According to DFT-LDA, K2MnH6 (space group Fm-3m, cubic) (remark: doubtful) has a hole mass (harmonic mean over directions) of 2.925 m_e.
According to GGA-PBEsol, Au substituting for Pt (12-fold site) in CrPt5As (space group P4/mmm) (1 in 20) has a lattice constant a of 3.915 Å, a lattice constant c of 7.089 Å, a mean distance from the doped site to its 12 nearest neighbours of 2.781 Å and a change in volume per atom of 0.537 %.
According to HSE, Cd3Zn2Se2Te3(100) surface (space group Imm2, orthorhombic) (8.7 Å film) has a calculated band gap of 2.11 eV.
According to r²SCAN, Ag2TeI4(101) surface (space group I4/m, tetragonal) (11.0 Å film) has an ionization potential of 5.76 eV.
According to DFT-LDA, AuZn2Ga(110) surface (space group P4/mmm, tetragonal) (7.4 Å film) (remark: doubtful: it includes the strain energy of another functional's geometry) has a surface energy of 0.69 J/m².
According to PET-OMat-S (machine-learned potential), ZrMoN (space group P4/nmm) has an energy of formation of -1.17 eV per atom.
According to DFT-LDA, a neutral tin vacancy defect (Vac_Sn) (next to 3 Ge and 1 Sn) in Sn2GeSi (space group P-6m2, hexagonal) (32-atom cell, from the pure elements) (remark: doubtful: it includes the strain energy of another functional's geometry) has a defect formation energy of 2.62 eV.
According to optPBE-vdW, CdHfF6(001) surface (space group Fm-3m, cubic) (4.2 Å film) has an ionization potential of 9.34 eV.